Calculated properties

According to DFT (r2SCAN), a regular O atom near the interface of HfO2 on Si(001) (0.0 Å into the Si from interface 1, the upper (001) face of Si against HfO2, total charge +1, reaction: H in a bond of the channel → H on the interface's O) (remark: one path at one site in one model; an end point may not be fully relaxed; the products have a lower arrangement; not checked against measurements) has an activation energy of the reverse reaction of 0.68 eV and a reaction energy of 1.05 eV.
At the DFT (r2SCAN) level, a sulfur-on-zinc antisite defect in zincblende zinc monosulfide (total spin moment of 0 μB in the 0 charge state and 1 μB in the -1 charge state) (remark: a lower electronic state was found; the carrier changes its orbital on the way; one vibration describes it poorly; other motions may carry the capture; such barriers missed their lab check, and real ones can be far lower) shows a Marcus barrier height for hole trapping at the defect with charge -1 of 0.05 eV.
At the HSE06 ΔSCF on r2SCAN+rVV10 geometries level, a C atom (bonded to 3 H and C) of intact adsorbed EtOH on clean 4H-SiC (11-20) (adsorbed at a surface density of 0.93 × 10¹⁴ per cm²) (remark: at best metastable, as a reacted form is lower) shows a C 1s core ionization energy (relative to the vacuum level of the surface with no adsorbate, calibrated using one experimental peak) of 290.94 eV and a C 1s binding energy shift relative to the substrate peak of 3.04 eV.
At the r2SCAN on r2SCAN+rVV10 geometries level, the reaction Ta-O + HCl → Ta-Cl + H-O of one molecule with one Ta-O bond in amorphous-phase Ta2O5 (one scissile bond of 1.89 Å selected for a low-lying transition state, with 5 O around the target Ta and 2 Ta around the leaving O, whose other bond is at 160° to it) (remark: not checked against measurements; a learned potential made the glass; the search is unsure in glasses with a metal) shows a ΔE(free molecule + empty glass → pre-reaction complex) of 0.42 eV.
According to HSE06 ΔSCF, a Si atom (bonded to 1 H at 1.79 Å and 4 C at 1.89 to 1.93 Å; bonded to the added H; 6.4 Å into the 4H-SiC from the interface at the C face (000-1) of 4H-SiC) at interstitial H (charge -1; 7.0 Å into the 4H-SiC from the interface at the C face (000-1) of 4H-SiC) in a stack of 4H-SiC/SiO2 heterostructure formed on the polar faces (model no. 3) (remark: atoms' shifts narrowly missed their lab check; one small model of the interface; the frozen core made Si's shifts 12% too large in test molecules) has a Si 2p chemical shift relative to the same atom in the absence of the defect of -0.54 eV.
According to r2SCAN+rVV10, the etch step (*Si)2SiBr2 → the surface without it + SiBr2(g) (SiBr2 leaving; once the site has reacted with 1 HBr) on H-terminated Si(111) (one H per surface Si atom) (lateral cell size: 1.15 nm²) (remark: not checked against measurements) has an E(adsorbed products) − E(reactants), before desorption of 2.49 eV.
At the PBEsol at r2SCAN's lattice level, a defect pair of a nitrogen substitutional on oxygen and an oxygen vacancy defect in cubic yttrium sesquioxide (C1 geometry, q = -1) shows an average N–Y bond length over 3 bonds to the defect N of 2.226 Å.
According to r2SCAN on r2SCAN+rVV10 geometries, intact adsorbed benzotriazole on bare, distorted (100) surface of cubic TaN (adsorbed at a surface density of 0.65 × 10¹⁴ per cm²) (remark: the thin slab distorts; the surface is metastable, as it has a lower form) has a work function after adsorption of 3.26 eV.
According to DFT (r2SCAN), an In atom (bonded to 6 O; 3.87 Å from the defect) at interstitial H (charge -1; as H on metal; nearest metals In at 1.9 Å, In at 2.0 Å, In at 2.7 Å, In at 2.9 Å and In at 3.5 Å) in amorphous multicomponent oxide with In, Ga and Zn cations in a mole ratio of 4:1:1 (remark: not checked against measurements; a learned potential made the glass; usually not the lowest form at this charge; without the cell's charged background, about 0.2 eV higher per unit of positive charge; with the core hole its sign may differ) has an In 1s binding energy shift in the initial-state approximation, relative to the In mean in the pristine film of 0.34 eV and a ΔEB(In 1s, initial state) with respect to the same site in the defect-free cell of -0.13 eV.
At the r2SCAN+rVV10 level, Ti_5 cluster on the clean m-HfO2(-111) surface (most stable configuration found, no reaction with the surface) (remark: this method missed its lab check; rests on an intact structure that is metastable against reacting with the surface; the flat form isn't level) shows a per-atom dissociation energy of the supported cluster into isolated adatoms of 0.87 eV, a detachment energy of one atom to an isolated adatom of 1.04 eV and a dissociation energy into adsorbed 3-atom and 2-atom clusters of 1.33 eV.
At the DFT (r2SCAN) level, the recoil ejection of GeCl from the surface of chlorine-terminated Si0.5Ge0.5 (100) in the 2×1 reconstruction with singly capped dimer atoms (kick 50° from the outward normal at a random open azimuth to the group GeCl as a whole, which has 2 Ge-Ge and 1 Ge-Si bonds to the surface and whose Ge lies 2.05 Å below the highest atom, 1.22 nm² cell at 0 K) (remark: not checked against measurements) shows a rigid separation energy of neutral GeCl from the surface (no atoms relaxed) of 5.07 eV.
According to r2SCAN+rVV10, polar orthorhombic (Pca21) HfO2 with Si on 6.25% of the cation sites and Sn on 6.25% of the cation sites (stress-free, one quasi-random Hf28Si2Sn2O64 cell) (remark: the polar phase is strongly distorted) has a unit-cell volume per cation site of 33.35 Å3 and an average anion off-centring along the polar direction, relative to the fluorite sites of 0.155 Å.